DFT results

aqueous-phase, H$_2$PO$_4$⁻-mediated Si–N hydrolysis of the SiN_x cluster model SiF$_3$-NHSiH$_3$, with 3 extra explicit water molecules and 1 M etchant, via an associative route by PBE0-D3(BJ)/SMD//B3LYP-D4 (remark: this method missed its lab check) -> ΔG of the reactant complex vs. separated reactants (25 °C) 17.3 kJ mol⁻¹, ΔG(separated reactants → TS1) for Si-O formation with 3 H transfers at 25 °C 21.5 kJ mol⁻¹, Gibbs free energy of the first intermediate (adduct) relative to the separated reactants at 25 °C -13.8 kJ mol⁻¹, G(TS2) − G(separated reactants) for H transfer at 25 °C 7.5 kJ mol⁻¹, G(INT2, adduct) − G(separated reactants) at 25 °C -18.4 kJ mol⁻¹, free energy of the Si–O bond-forming transition state TS3 relative to the isolated reactants at 25 °C 6.2 kJ mol⁻¹
zinc-blende Ge$_{0.5}$Si$_{0.5}$, Si-site Er (ErSi) by DD-RSH-CAM (remark: not converged with the cell's size; a charge may not be stable; this method missed its lab check; 4f levels left out) -> charge-state transition level (+1/0) referenced to the VBM 0.21 eV, charge-state transition level (+1/0) under the CBM 0.80 eV, charge-state transition level (0/−1) referenced to the VBM 0.34 eV, charge-state transition level (0/−1) under the CBM 0.66 eV
encounter complex in the gas-phase protolytic reaction of MoCl$_5$ with H$_2$O$_2$ yielding Mo(OOH)Cl$_4$ and HCl, multiplicity = 2 by PW6B95-D3(BJ)//ωB97X-D3(BJ) (remark: not checked against measurements) -> ΔH_298 with respect to the isolated reactants -52.8 kJ mol⁻¹
amorphous In-Ga oxide (In:Ga = 3:1), In atom (bonded to 6 O at 2.04 to 2.36 Å), defect-free, quenched sample 1 by r2SCAN with semicore states (remark: such values missed their lab check, which had only other elements; a learned potential made the glass) -> ¹¹⁵In C_Q -341 MHz
the aqueous oxidation of the Si-Si bond of Si(SiH3)3-SiH3 (a cluster model of silicon) by HO2⁻, 3 further explicit waters, etchant at 1 mol/L, multistep oxidation by ωB97M-V/SMD//B3LYP-D4 (remark: this method missed its lab check) -> ΔG‡ component at 25 °C from the electronic energy in vacuum -135.0 kJ mol⁻¹, implicit solvation contribution to the free energy barrier at 25 °C 109.2 kJ mol⁻¹, ΔZPE term of the free-energy barrier ΔG‡ at 25 °C 9.7 kJ mol⁻¹, ΔH‡_thermal (25 °C, excl. ZPE) -0.5 kJ mol⁻¹, entropic contribution (−TΔS‡) to the Gibbs free energy of activation at 25 °C 53.9 kJ mol⁻¹
layered hexagonal (held flat) AlN with Mg on 8.33% of the cation sites and O on 8.33% of the anion sites, stress-free, one quasi-random Al44Mg4N44O4 cell by r2SCAN+rVV10 -> mean Bader net atomic charge on aluminum 2.53 e, mean Bader net atomic charge on magnesium 1.72 e, mean Bader net atomic charge on nitrogen -2.52 e, mean Bader net atomic charge on oxygen -1.79 e
Ge:P (Fd-3m, [P] = 8.1×10²⁰ cm⁻³, 1.85% of Ge sites), neutral dopants arranged periodically, fixed undoped r2SCAN cell, without spin-orbit interaction, E$_c$ evaluated at L by DFT (r2SCAN) (remark: the same calculation in HSE06 missed its lab check; the Fermi level is uncertain; the sampled k-points may miss some valleys) -> Fermi level position above the VBM 0.841 eV, optical band gap widening 0.481 eV
2H-MoS2 [P63/mmc], C on S's site next to interstitial H, 2H polytype, at the measured lattice, charge -1, C3v symmetry, local vibrational mode: the 4th highest of 5, 2-fold degenerate by DFT (r2SCAN) -> fraction of the mode's kinetic energy localized on the defect's C atom 0.80, fraction of the mode's kinetic energy localized on the defect's H atom 0.10, kinetic energy fraction of the mode localised on the largest contributor of the 3 Mo neighbours at 2.12 Å from the defect C 0.03, kinetic energy fraction of the mode localized on the 2nd largest contributor of the 3 Mo neighbors at 2.12 Å from the defect C 0.03, fraction of the mode's kinetic energy on a Mo atom 2.12 Å from the defect's C atom (3rd largest fraction among 3 such atoms) 0.03